Computed values

| formula | symmetry | system | method | remark | formation energy E_f [eV] |
|---|---|---|---|---|---|
| Ca2LiNSe | #123 | Xe_i^{0}, 40-atom simulation cell, with respect to the elemental phases | AM05 | doubtful: it includes the strain energy of another functional's geometry | 5.99 |
| CrCoAl5 | P4/mmm | neutral Co vacancy, 28-atom cell, from the pure elements | r²SCAN | - | 1.73 |